Computed values

Q: What does HSE06 give for C6H10O3N2·H2O [P1, no. 1]?
A: The theoretical direct gap Eg^dir is 6.21 eV and the theoretical Eg^SOC is 5.95 eV.